Calculated properties

Within rev-vdW-DF2, an ordered monolayer of the sulfonic acid C8H18O3S (R-SO3H → RSO3* + ½ H2, R = octyl) on bare W(110) substrate (coverage 4.04 molecules nm⁻², 2 per surface cell) is found to have a number of gauche defects in the tails of 0 per cell, an average number of bonds between adsorbate and surface, N_b of 3 per molecule and a bond length ⟨r(O_mol–W_surf)⟩ of 2.25 Å.
Within rev-vdW-DF2, an ordered monolayer of the phosphonic acid C8H19O3P (R-PO(OH)2 → RPO3* + H2, R = octyl) on bare Au(111) substrate (coverage 3.43 molecules nm⁻², 1 per surface cell) (remark: without the herringbone reconstruction) is found to have a number of gauche defects in the tails of 0 per cell, an average number of bonds between adsorbate and surface, N_b of 3 per molecule and a bond length ⟨r(O_mol–Au_surf)⟩ of 2.17 Å.
Within rev-vdW-DF2, an ordered monolayer of the thiol C11H24OS (R-SH → RS* + ½ H2, R = 11-hydroxyundecyl) on bare Mo(110) substrate (coverage 4.09 molecules nm⁻², 2 per surface cell) is found to have a number of gauche defects in the tails of 0 per cell, an average number of bonds between adsorbate and surface, N_b of 3.5 per molecule and a bond length ⟨r(S_mol–Mo_surf)⟩ of 2.52 Å.
Within rev-vdW-DF2, an ordered monolayer of the thiol C12H23F3S (R-SH → RS* + ½ H2, R = 12,12,12-trifluorododecyl) on bare Ru(0001) (3.97 molecules per nm², 1 per cell) is found to have a number of gauche defects in the tails of 0 per cell, an average number of bonds between adsorbate and surface, N_b of 3 per molecule and a bond length ⟨r(S_mol–Ru_surf)⟩ of 2.40 Å.
Within rev-vdW-DF2, an ordered monolayer of the alkyne C10H18 (R-C≡CH → RCC* + ½ H2, R = octyl) on bare Co(0001) (3.81 molecules per nm², 1 per cell) is found to have a number of gauche defects in the tails of 0 per cell, an average number of bonds between adsorbate and surface, N_b of 6 per molecule and a bond length ⟨r(C_mol–Co_surf)⟩ of 2.00 Å.
Within rev-vdW-DF2, an ordered monolayer of the thiol C8H18S (R-SH → RS* + H*, R = octyl, H* on a surface anion) on bare monoclinic HfO2(-111) (2.29 molecules per nm², 1 per cell) is found to have a number of gauche defects in the tails of 0 per cell, an average number of bonds between adsorbate and surface, N_b of 2 per molecule and a bond length ⟨r(S_mol–Hf_surf)⟩ of 2.74 Å.
An ordered monolayer of the alcohol C8H18O (R-OH → RO* + H*, R = octyl, H* on a surface anion) on pristine (101) face of TiO₂ in the anatase structure (coverage 2.58 molecules nm⁻², 1 per surface cell) was studied in rev-vdW-DF2 (remark: protons moved, so the layer isn't quite the equation's product), where its number of gauche defects in the tails equals 0 per cell, its average number of bonds between adsorbate and surface, N_b equals 1 per molecule and its adsorbate–surface O–Ti bond length equals 2.24 Å.
Within rev-vdW-DF2, an ordered monolayer of the silanetriol C18H40O3Si (O-H* + R-Si(OH)3 → O-Si(OH)2R* + H2O, R = octadecyl) on 4H-SiC(0001), with one OH on each top Si atom (coverage 4.07 molecules nm⁻², 1 per surface cell) (remark: on the hexagonally stacked one of this polytype's two terraces; the silanes aren't cross-linked) is found to have a number of gauche defects in the tails of 0 per cell, an average number of bonds between adsorbate and surface, N_b of 1 per molecule and an adsorbate–surface Si–O bond length of 1.66 Å.
Within rev-vdW-DF2, an ordered monolayer of the silanetriol C10H7F17O3Si (O-H* + R-Si(OH)3 → O-Si(OH)2R* + H2O, R = 1H,1H,2H,2H-perfluorodecyl) on β-Si₃N₄(0001) (6.0 OH/nm², 6.0 NH/nm²) (coverage 2 molecules nm⁻², 1 per surface cell) (remark: the silanes aren't cross-linked) is found to have a number of gauche defects in the tails of 0 per cell, an average number of bonds between adsorbate and surface, N_b of 1 per molecule and an adsorbate–surface Si–O bond length of 1.64 Å.
An ordered monolayer of the alkyne C6H10 (R-C≡CH → RCC* + ½ H2, R = butyl) on bare Cu(100) substrate (coverage 4.51 molecules nm⁻², 2 per surface cell) was studied in rev-vdW-DF2, where its number of gauche defects in the tails equals 0 per cell, its average number of bonds between adsorbate and surface, N_b equals 6 per molecule and its bond length ⟨r(C_mol–Cu_surf)⟩ equals 2.11 Å.
Within rev-vdW-DF2, an ordered monolayer of the phosphonic acid C12H27O3P (R-PO(OH)2 → RPO3H* + ½ H2, R = dodecyl) on bare Ta(110) substrate (coverage 3.72 molecules nm⁻², 2 per surface cell) is found to have a number of gauche defects in the tails of 0 per cell, an average number of bonds between adsorbate and surface, N_b of 2.5 per molecule and a bond length ⟨r(O_mol–Ta_surf)⟩ of 2.21 Å.
Within rev-vdW-DF2, an ordered monolayer of the thiol C4H10S (R-SH → RS* + ½ H2, R = butyl) on bare Pt(111) substrate (coverage 5 molecules nm⁻², 1 per surface cell) is found to have a number of gauche defects in the tails of 0 per cell, an average number of bonds between adsorbate and surface, N_b of 2 per molecule and a bond length ⟨r(S_mol–Pt_surf)⟩ of 2.32 Å.
Within rev-vdW-DF2, an ordered monolayer of the thiol C12H26S (R-SH → RS* + H*, R = dodecyl, H* on a surface anion) on bare rutile SnO2(110) (coverage 3.11 molecules nm⁻², 2 per surface cell) (remark: sensitive to the slab's thickness) is found to have a number of gauche defects in the tails of 0 per cell, an average number of bonds between adsorbate and surface, N_b of 1 per molecule and a bond length ⟨r(S_mol–Sn_surf)⟩ of 2.50 Å.
Within rev-vdW-DF2, an ordered monolayer of the phosphonic acid C12H27O3P (R-PO(OH)2 → RPO3H* + H*, R = dodecyl, H* on a surface anion) on pristine α-Al₂O₃(0001) (coverage 3.41 molecules nm⁻², 2 per surface cell) (remark: protons moved, so the layer isn't quite the equation's product; includes a rearrangement of the surface) is found to have a number of gauche defects in the tails of 0 per cell, an average number of bonds between adsorbate and surface, N_b of 2 per molecule and a bond length ⟨r(O_mol–Al_surf)⟩ of 1.81 Å.
An ordered monolayer of the alkene C13H26 (Ge-H* + R-CH=CH2 → Ge-CH2CH2R*, R = undecyl) on hydrogen-terminated germanium (100) 2×1 surface with one hydrogen atom on every dimer atom (coverage 3.13 molecules nm⁻², 1 per surface cell) was studied in rev-vdW-DF2, where its number of gauche defects in the tails equals 0 per cell, its average number of bonds between adsorbate and surface, N_b equals 1 per molecule and its adsorbate–surface C–Ge bond length equals 2.00 Å.
An ordered monolayer of the thiol C12H26S (R-SH → RS* + H*, R = dodecyl, H* on a surface anion) on pristine GaN(101̄0) (coverage 3.04 molecules nm⁻², 1 per surface cell) was studied in rev-vdW-DF2, where its number of gauche defects in the tails equals 0 per cell, its average number of bonds between adsorbate and surface, N_b equals 1 per molecule and its adsorbate–surface S–Ga bond length equals 2.25 Å.
An ordered monolayer of the alcohol C10H5F17O (R-OH → RO* + H*, R = 1H,1H,2H,2H-perfluorodecyl, H* on a surface anion) on bare Cu2O(111) (2.15 molecules per nm², 2 per cell) was studied in rev-vdW-DF2 (remark: a non-stoichiometric surface may be more stable; protons moved, so the layer isn't quite the equation's product; includes a rearrangement of the surface), where its number of gauche defects in the tails equals 0 per cell, its average number of bonds between adsorbate and surface, N_b equals 1 per molecule and its bond length ⟨r(O_mol–Cu_surf)⟩ equals 1.94 Å.
Within rev-vdW-DF2, an ordered monolayer of the thiol C12H26S (R-SH → RS* + H*, R = dodecyl, H* on a surface anion) on bare AlN(10-10) (2.59 molecules per nm², 2 per cell) is found to have a number of gauche defects in the tails of 0 per cell, an average number of bonds between adsorbate and surface, N_b of 2 per molecule and a bond length ⟨r(S_mol–Al_surf)⟩ of 2.50 Å.
Within rev-vdW-DF2, an ordered monolayer of the silanetriol C10H7F17O3Si (O-H* + R-Si(OH)3 → O-Si(OH)2R* + H2O, R = 1H,1H,2H,2H-perfluorodecyl) on α-quartz SiO2(0001) with 9.7 geminal silanols per nm² (2.44 molecules per nm², 1 per cell) (remark: the silanes aren't cross-linked) is found to have a number of gauche defects in the tails of 0 per cell, an average number of bonds between adsorbate and surface, N_b of 1 per molecule and an adsorbate–surface Si–O bond length of 1.69 Å.
An ordered monolayer of the alkene C14H28 (Si-H* + R-CH=CH2 → Si-CH2CH2R*, R = dodecyl) on hydrogen-terminated silicon (100) 2×1 surface with one hydrogen atom on every dimer atom (coverage 3.38 molecules nm⁻², 2 per surface cell) was studied in rev-vdW-DF2, where its number of gauche defects in the tails equals 0 per cell, its average number of bonds between adsorbate and surface, N_b equals 1 per molecule and its bond length ⟨r(C_mol–Si_surf)⟩ equals 1.92 Å.
An ordered monolayer of the carboxylic acid C13H26O2 (R-COOH → RCOO* + ½ H2, R = dodecyl) on bare TiN(100) (4.48 molecules per nm², 2 per cell) was studied in rev-vdW-DF2, where its number of gauche defects in the tails equals 0 per cell, its average number of bonds between adsorbate and surface, N_b equals 2 per molecule and its bond length ⟨r(O_mol–Ti_surf)⟩ equals 2.07 Å.